AlN, phosphorus incorporated on the nitrogen sublattice (P(N)), charge +1, 1 unpaired electron | HSE06 | on-site force constant of P (softest direction): 12.8 eV/Å² | on-site force constant of P (intermediate direction): 19.8 eV/Å² | on-site force constant of P (stiffest direction): 19.8 eV/Å²
monoclinic HfO2 (space group P21/c), P on Hf's site, charge +1, P relaxed off the site | r²SCAN | on-site force constant of P (softest direction): 43.0 eV/Å² | on-site force constant of P (intermediate direction): 57.0 eV/Å² | on-site force constant of P (stiffest direction): 65.4 eV/Å²
3C-SiC (space group F-43m), P on C's site, charge +1 | PBEsol | on-site force constant of P (in any direction): 24.6 eV/Å²
ZnInGaO₄ (space group R3m), phosphorus incorporated on the oxygen sublattice (P(O)), ordered model, (3 Ga + 1 Zn)-coordinated O site, charge -1 | PBEsol (remark: its small supercell probably lowers the symmetry) | on-site force constant of P (softest direction): 11.6 eV/Å² | on-site force constant of P (intermediate direction): 20.8 eV/Å² | on-site force constant of P (stiffest direction): 20.8 eV/Å²
β-Si₃N₄, phosphorus incorporated on the nitrogen sublattice (P(N)), 6h N site, neutral, P relaxed off the site | r²SCAN | on-site force constant of P (softest direction): 8.6 eV/Å² | on-site force constant of P (intermediate direction): 26.5 eV/Å² | on-site force constant of P (stiffest direction): 37.4 eV/Å²
α-BeO, phosphorus incorporated on the beryllium sublattice (P(Be)), charge +3 | PBEsol (remark: from a small supercell, whose images affect the defect strongly; the force constants are rough) | on-site force constant of P (softest direction): 55.9 eV/Å² | on-site force constant of P (intermediate direction): 60.7 eV/Å² | on-site force constant of P (stiffest direction): 60.7 eV/Å²
alpha-Al₂O₃ (space group R-3c), phosphorus incorporated on the aluminum sublattice (P(Al)), charge -2, P relaxed off the site | HSE06 | on-site force constant of P (softest direction): 13.9 eV/Å² | on-site force constant of P (intermediate direction): 13.9 eV/Å² | on-site force constant of P (stiffest direction): 19.3 eV/Å²
BN (space group F-43m), interstitial P, charge +1 | PBEsol | on-site force constant of P (softest direction): 34.6 eV/Å² | on-site force constant of P (intermediate direction): 43.5 eV/Å² | on-site force constant of P (stiffest direction): 46.8 eV/Å²
InP | r²SCAN | on-site force constant of P (in any direction): 10.5 eV/Å²
InN, phosphorus incorporated on the indium sublattice (P(In)), charge +2 | r²SCAN | on-site force constant of P (in any direction): 30.0 eV/Å²
cubic BAs, phosphorus incorporated on the boron sublattice (P(B)), neutral | HSE06 (remark: rough, as its electronic state depends on the k-points; the force constants are rough) | on-site force constant of P (softest direction): 13.6 eV/Å² | on-site force constant of P (intermediate direction): 13.6 eV/Å² | on-site force constant of P (stiffest direction): 15.0 eV/Å²
AlSb, phosphorus incorporated on the antimony sublattice (P(Sb)), neutral | HSE06 | on-site force constant of P (in any direction): 9.8 eV/Å²
InAs, phosphorus incorporated on the arsenic sublattice (P(As)), neutral | r²SCAN (remark: the host's gap nearly or wholly closes in this functional) | on-site force constant of P (in any direction): 9.6 eV/Å²
rutile GeO₂, phosphorus incorporated on the germanium sublattice (P(Ge)), charge +1 | PBEsol | on-site force constant of P (softest direction): 19.6 eV/Å² | on-site force constant of P (intermediate direction): 29.2 eV/Å² | on-site force constant of P (stiffest direction): 37.1 eV/Å²
α-Ga₂O₃ (space group R-3c), phosphorus incorporated on the gallium sublattice (P(Ga)), charge +2 | PBEsol | on-site force constant of P (softest direction): 27.6 eV/Å² | on-site force constant of P (intermediate direction): 31.4 eV/Å² | on-site force constant of P (stiffest direction): 31.4 eV/Å²